DFT results

r2SCAN+rVV10 predicts that Re_6/SiO2(101) (α-cristobalite, 2.4 OSiMe3 nm⁻², 2.4 OH nm⁻²) (lowest-energy non-flat-lying structure) (remark: may include a change of the surface itself; an atom lies within the surface) has a shortest Re-Re distance within the cluster of 2.40 Å, a shortest distance to a surface H atom of 2.14 Å, a net Bader charge on the cluster of 0.10 e, a net Hirshfeld spin moment on the cluster of 1.8 μB and an adhesion energy against the free cluster frozen in this shape (positive if bound) of 2.92 eV.

r2SCAN+rVV10 gives Re_4/hydroxylated α-Al2O3(0001) with 15.3 μ-OH per nm² (lowest-energy non-flat-lying structure) a shortest Re-Re distance within the cluster of 2.25 Å, a shortest distance to a surface O atom of 2.17 Å, a net Bader charge on the cluster of -0.01 e, a net Hirshfeld spin moment on the cluster of 2.0 μB and an adhesion energy against the free cluster frozen in this shape (positive if bound) of 2.87 eV.